First-principles data

Crystal, Space group, System, Functional, Remark, Result
indium gallium zinc oxide (InGaZnO4), No. 10, "fluorine–silicon defect pair (F_{i}–Si_{Ga}), with its cations ordered, net spin 1 μB at charge +1 and 0 μB at charge 0, in a metastable form at charge 0", r2SCAN + one-dimensional multiphonon theory with HSE06 coupling, "the same atoms are lower as another defect; one vibration describes it poorly; one charge would lose its carrier to a band; other routes probably dominate; such values missed their lab check badly, and real capture can be far faster", direct MPE electron capture cross section at 300 K (initial charge +1) 9e-17 cm²
ferroelectric orthorhombic hafnium(IV) oxide, -, "silicon at the hafnium position, net spin 0 μB at charge 0 and 1 μB at charge -1, in a metastable form at charge 0", HSE06 + one-dimensional multiphonon theory, "from an extrapolated curve; such values missed their lab check badly, and real capture can be far faster", "direct MPE electron capture cross section at 300 K (initial charge 0) 1.9e-15 cm²; direct MPE electron capture cross section at 150 K (initial charge 0) 1.3e-15 cm²; direct MPE electron capture cross section at 450 K (initial charge 0) 2.4e-15 cm²; direct multiphonon rate coefficient for electron capture at T = 300 K into the defect with initial charge q = 0 1.6e-08 cm³/s; activation energy of the electron capture cross-section near 300 K, charge state 0 0.02 eV"